- hafnium zirconium titanium oxide (Hf₂ZrTiO₈) (space group C2/m), +1.5% biaxial strain in the (001) plane: r2SCAN meta-GGA calculated Eg (direct) 2.877 eV
- bismuth niobium oxide (Bi₃NbO₇) (space group C222₁), +2.4% biaxial strain in the (010) plane: GW (G0W0 from r²SCAN) calculated Eg (direct) 3.046 eV
- stibivanite (Sb₂VO₅) (space group C2/c), spins alternating (001) planes: LDA+U calculated Eg (direct) 2.634 eV
- lanthanum yttrium lutetium oxide (La₃Y₂LuO₉) (space group P3m1), -1.5% biaxial strain in the (10-10) plane: HSE06 hybrid DFT calculated Eg (direct) 4.999 eV
- Zn₃AsCl₂Br (space group Pm): HSE06 hybrid DFT calculated Eg (direct) 2.152 eV
- HgO (space group P3221), -1.5% biaxial strain in the (10-10) plane: DSH calculated Eg (direct) 3.291 eV
- magnesium cadmium mercury telluride (MgCd₂Hg₂Te₅) (space group I-4m2), +1% uniaxial strain along [001]: HSE06 hybrid DFT calculated Eg (direct) 0.985 eV, energy relative to the unstrained structure 0.332 meV per atom, σ (uniaxial, tension positive) 0.261 GPa
- Pb2HgS2Te (space group I-4m2): PBEsol0 calculated Eg (direct) 1.939 eV
- magnesium scandium vanadium oxide (Mg₂ScVO₆) (space group R3): GW (G0W0 from HSE06) calculated Eg (direct) 4.678 eV
- scheelite-type CaSeO₄: GW (G0W0 from PBE) calculated Eg (direct) 6.209 eV
- yttrium scandium gallium nitride (YSc₄GaN₆) (space group P3m1): HSE06 hybrid DFT calculated Eg (direct) 2.183 eV, VRH shear modulus G 127.0 GPa, Young's modulus E in the Hill approximation 317.0 GPa, elastic modulus C11 407.5 GPa, elastic modulus C12 127.9 GPa, elastic modulus C13 94.17 GPa
- InCuSi₂O₆ (space group R3), +0.5% biaxial strain in the (0001) plane: HLE17 calculated Eg (direct) 1.120 eV
- LaHBrI (space group P-3m1), on the lattice of YHBrI: HSE06+D3(BJ) calculated Eg (direct) 3.876 eV
- lanthanum silver gold oxide (La₂AgAuO₄) (space group P-1), +1% uniaxial strain along [010]: DD-r²SCANH calculated Eg (direct) 3.400 eV
- strontium zinc fluoride (SrZnF₄) (space group I4₁/a), +1.5% biaxial strain in the (100) plane, other dimensions held: HSE06 hybrid DFT calculated Eg (direct) 7.448 eV, median optical transition energy E_med 16.04 eV
- Lu3O4I (space group P4/mmm): HSE06 hybrid DFT calculated Eg (direct) 2.563 eV